Within PBE, Cu2AlGaSe4 (P-3m1) is found to have a lowest zone-center optical phonon frequency (negative if imaginary) of -27.03 cm^-1.
fluorite-type CoSi2 (Fm-3m) (+1.5% biaxial strain in the (001) plane, other dimensions held) was studied in PBEsol, where its lowest zone-center optical phonon frequency (negative if imaginary) equals 316.9 cm^-1.
Within MACE-MPA-0+D3(BJ) (machine-learned potential), beta-InSe (+0.5% biaxial strain in the (0001) plane) is found to have a lowest zone-center optical phonon frequency (negative if imaginary) of 16.57 cm^-1.
Within PET-MAD-S 1.6 (machine-learned potential), hexagonal ordered Ta₀.₅Nb₀.₅P (P6̄, hexagonal) is found to have a lowest zone-center optical phonon frequency (negative if imaginary) of -87.42 cm^-1.
monoclinic ordered Mg₀.₅Cd₀.₅Co₂O₃ (Cm, monoclinic) was studied in CHGNet 0.3.0 (machine-learned potential) (remark: not the ground state), where its lowest zone-center optical phonon frequency (negative if imaginary) equals 77.42 cm^-1.
Within r²SCAN+rVV10, trigonal In₂Pb₂Se₅ (P3̄m1, trigonal) is found to have a lowest zone-center optical phonon frequency (negative if imaginary) of 26.91 cm^-1.
Within PBEsol, a freestanding sheet of Al₂BN₃ (+2% biaxial strain in its plane) is found to have a lowest zone-center optical phonon frequency (negative if imaginary) of 217.2 cm^-1.
δ-WN (P-6m2) was studied in PBE, where its lowest zone-center optical phonon frequency (negative if imaginary) equals 450.3 cm^-1.
Within PBE, CdZnP4 (F222) is found to have a lowest zone-center optical phonon frequency (negative if imaginary) of 60.16 cm^-1.
Within PBE, AuAlS2 (P63/mmc) is found to have a lowest zone-center optical phonon frequency (negative if imaginary) of 36.42 cm^-1.
Within PBEsol, tetragonal Si₂Sn (I4̄m2, tetragonal) (-0.8% biaxial strain in the (110) plane) is found to have a lowest zone-center optical phonon frequency (negative if imaginary) of 60.31 cm^-1.
Within SevenNet-0 (machine-learned potential), LaScAl2O6 (I-42m) is found to have a lowest zone-center optical phonon frequency (negative if imaginary) of -189.5 cm^-1.
Within PET-OMAD-S+D3(BJ) (machine-learned potential), BiSbTe3 (Pmc21) is found to have a lowest zone-center optical phonon frequency (negative if imaginary) of 22.10 cm^-1.
Within PBE, tetragonal Na₃O₄V (I4̄2m, tetragonal) (+0.8% biaxial strain in the (001) plane) is found to have a lowest zone-center optical phonon frequency (negative if imaginary) of 138.0 cm^-1, a ⟨ε_∞⟩ of 2.641, an orientationally averaged refractive index in the long-wavelength limit of 1.625 and an optical birefringence (extraordinary minus ordinary) of -0.005.
B2NAs (P-6m2) (on the lattice of B2NP) was studied in rev-vdW-DF2, where its lowest zone-center optical phonon frequency (negative if imaginary) equals -413.3 cm^-1.
2H-CuGaO2 (P63/mmc) (+1% biaxial strain in the (0001) plane) was studied in PET-OMAD-S+D3(BJ) (machine-learned potential), where its lowest zone-center optical phonon frequency (negative if imaginary) equals 44.00 cm^-1.